Simulation summary

PBEsol on HSE06 geometries run on wurtzite AlN, lithium–beryllium defect pair (Li_Al–Be_Al), charge -1, spin 1, about C1 symmetry, nucleus: Al with 4 N at 1.87 to 1.91 Å, 4.58 Å from the atom with the most spin finished: e²qQ/h of ²⁷Al = 5.05 MHz, local spin population from Voronoi analysis = -0.001 electrons
PBEsol on HSE06 geometries run on α-Al2O3 (R-3c), Se on O's site, charge +1, spin 1/2, about C2 symmetry, nucleus: Al with 6 O at 1.85 to 2.04 Å, 4.74 Å from the atom with the most spin, mean of 2 alike (remark: this charge is never the stable one) finished: e²qQ/h of ²⁷Al = 2.99 MHz, local spin population from Voronoi analysis = 0.006 electrons